First-principles data

DFT-HSE06 run on zincblende Si0.5Ge0.5 (space group No. 216), germanium monovacancy next to a germanium monovacancy, long-range-ordered alloy (remark: v_Ge–v_Ge(+1) can rearrange into a lower defect; v_Ge–v_Ge(0) can rearrange into a lower defect; at or just beyond a band edge in HSE06) finished: transition level ε(0/+) measured from the VBM = -0.02 eV, transition level ε(0/+) measured down from the CBM = 1.11 eV
r2SCAN with HSE06 band edges run on tetragonal Cd2SnGeP4 (space group No. 82), indium substitutional on cadmium, position 2a, x/a = 0, y/b = 0, z/c = 0 (remark: further charges may be stable) finished: transition level ε(0/+) measured from the VBM = 1.39 eV, transition level ε(0/+) measured down from the CBM = 0.01 eV
DD-RSH-CAM run on orthorhombic Li3P7 (space group No. 19), phosphorus monovacancy, position 4a, x/a = 0.03, y/b = 0.94, z/c = 0.57 (remark: further charges may be stable) finished: transition level ε(+/3+) measured from the VBM = 0.06 eV, transition level ε(+/3+) measured down from the CBM = 2.82 eV, transition level ε(0/+) measured from the VBM = 1.41 eV, transition level ε(0/+) measured down from the CBM = 1.47 eV, transition level ε(-/0) measured from the VBM = 1.65 eV, transition level ε(-/0) measured down from the CBM = 1.23 eV
DFT-HSE06 run on monoclinic SbAs3Se6 (space group No. 11), interstitial selenium finished: transition level ε(0/2+) measured from the VBM = 0.56 eV, transition level ε(0/2+) measured down from the CBM = 0.38 eV, transition level ε(2-/0) measured from the VBM = 0.83 eV, transition level ε(2-/0) measured down from the CBM = 0.11 eV